Computed values

| Crystal | Symmetry | System | Method | Remark | Result | experimental value |
|---|---|---|---|---|---|---|
| MoWN$_{2}$ | Pmm2 | (110) surface, 5.0 Å film | PET-OMAD-S (machine-learned potential) | - | γ$_{surf}$ 1.85 J/m^2 | - |
| YNaF$_{4}$ | R-3m | (11-20) surface, 5.7 Å film | DFT-LDA | - | mean nearest-neighbour (NN) spacing 2.160 Å; min. internuclear distance 2.065 Å | - |
| Nb2CP | P63/mmc | Ta substituting for Nb, 1 in 16 | rev-vdW-DF2 | doubtful: it includes the strain energy of another functional's geometry | ΔE$_{sub}$ 0.01 eV | - |
| DyNiSb | F-43m | - | LDA+U | - | net spin moment 1.66 μB/atom | - |
| ZrCuSiP | P4/nmm | neutral Zr vacancy, 32-atom cell | GGA-PBEsol | - | average outward movement of the atoms coordinating the defect site -0.040 Å; greatest distance moved by any host atom 0.068 Å | - |
| InAlLi$_{2}$Te$_{4}$ | I-4 | - | MACE-MPA-0 (machine-learned potential) | - | S-wave velocity of the polycrystalline material 1.706 km s⁻¹; θ$_{D}$ from elastic constants 178.7 K | - |
| GeSi$_{7}$ | Pm | neutral Si vacancy (site 5 of 7), 32-atom cell, Ge-rich | GGA-PBEsol | - | E$_{f}$ 3.43 eV | - |
| Pd$_{2}$GeSi | Pmc2$_{1}$ | Al on the Si site, 1 in 8 | GGA-PBE | - | unit-cell parameter a 3.510 Å; lattice parameter b 6.289 Å; cell length c 5.746 Å; average bond length at the dopant site (8 nearest neighbors) 2.683 Å; lattice volume change on a per-atom basis 0.182 % | - |
| half-Heusler PtYSb | - | neutral Y self-interstitial, 48-atom cell | GGA-PBE | - | greatest distance moved by any host atom 0.223 Å | - |
| Ni2Al5 | C2/m | (100) surface, 4.4 Å film | PET-OMat-S (machine-learned potential) | - | γ$_{surf}$ 1.10 J/m^2 | - |
| Th$_{4}$O$_{4}$Se$_{3}$S | I4mm | - | GGA-PBEsol | - | enthalpy of formation -3.01 eV/atom | - |
| NiCoZrSi$_{2}$ | I-4m2 | - | r²SCAN | - | DOS near E$_{F}$ (about ±0.4 eV) 0.430 states/eV per atom; spin polarisation near the Fermi level 5.01 %; largest atomic spin magnetic moment 0.892 μ_B | - |
| PtSnS$_{4}$ | P2/m | - | PBE+D3(BJ) | - | average volume per atom 20.0 A^3/atom | - |
| VBiC$_{2}$ | P3m1 | 2D form, 1 layer | PET-OMat-S (machine-learned potential) | doubtful: it includes the strain energy of another functional's geometry | enthalpy of formation 0.81 eV/atom | - |
| ScSrB$_{4}$C$_{4}$ | P4/m | W on the Sc site, 1 in 4 | GGA-PBEsol | - | unit-cell parameter a 5.335 Å; cell length c 3.496 Å; average bond length at the dopant site (16 nearest neighbors) 2.624 Å; lattice volume change on a per-atom basis -2.210 % | - |
| alpha-Zr | - | (0001) surface, 7.7 Å film | WC | doubtful: it includes the strain energy of another functional's geometry | γ$_{surf}$ 1.75 J/m^2 | Zr (α (hcp), P63/mmc): mean surface energy 1.9 J/m² |
| CoNb$_{4}$Si | P4/mcc | - | GGA-PBEsol | - | average volume per atom 15.6 A^3/atom | - |
| NbNiO$_{4}$ | P2/c | (001) surface, 5.0 Å film | optB88-vdW | - | net spin moment 0.17 μB/atom | - |
| W$_{2}$B | I4/mcm | neutral W vacancy, under -2% of biaxial strain in the (001) plane, 24-atom cell, B-rich | PET-OMat-S (machine-learned potential) | - | E$_{f}$ 2.07 eV | - |
| Ti$_{3}$HfO$_{8}$ | C222 | S on the O site (site 1 of 3), 1 in 24 | BLYP | doubtful: it includes the strain energy of another functional's geometry | ΔE$_{sub}$ 4.17 eV | - |
| hexagonal TaSi$_{2}$ | - | - | GGA-PBE | - | enthalpy of formation -0.47 eV/atom | formation enthalpy -28.5 kcal/mol (hexagonal, 298 K) |
| CdO | - | slab model of the (110) surface, about 9 Å thick, with Mg for the outermost Cd | GGA-PBEsol | - | ionization potential (IP) 5.38 eV | - |
| Al$_{2}$SrSi$_{2}$ | P-3m1 | (11-20) surface, 8.4 Å film | GGA-PBE | - | ionization potential (IP) 3.36 eV | - |
| ZnSiPAs | Cc | - | AM05 | - | calculated E$_{gap}$ 1.17 eV | - |
| H$_{4}$AsF | P6$_{3}$mc | O on the F site, 1 in 6 | r²SCAN | - | calculated maximum gap around the Fermi energy 2.947 eV; calculated occupied-unoccupied gap 2.248 eV | - |
| ZrHfGe$_{2}$ | Pmmn | (100) surface, 4.0 Å film | GGA-PBE | - | γ$_{surf}$ 1.57 J/m^2 | - |
| geikielite (TiMgO$_{3}$) | - | - | r²SCAN | - | calculated E$_{gap}$ 4.06 eV | band gap 3.7 eV (geikielite) |
| GaRu$_{3}$ | P6$_{3}$/mmc | Al on the Ga site, 1 in 6 | SevenNet-0 (machine-learned potential) | - | ΔE$_{sub}$ -0.55 eV | - |
| AlGaO$_{3}$ | R32 | neutral O vacancy (site 1 of 2), 40-atom cell, from the pure elements | GGA-PBE | - | E$_{f}$ 6.00 eV | - |
| ZnMgO$_{2}$ | P3m1 | (11-20) surface, 9.8 Å film | GGA-PBEsol | - | mean nearest-neighbour (NN) spacing 1.929 Å; geometric slab thickness excluding atomic radii 8.235 Å; min. internuclear distance 1.869 Å | - |
| GaIn$_{2}$P$_{3}$ | P3m1 | (11-20) surface, 6.1 Å film | PBE0@PBE | - | CBM depth below vacuum 4.19 eV | - |
| Si$_{2}$C$_{3}$ | I-4m2 | neutral interstitial He, 50-atom cell, C-rich | GGA-PBEsol | - | E$_{f}$ 3.11 eV | - |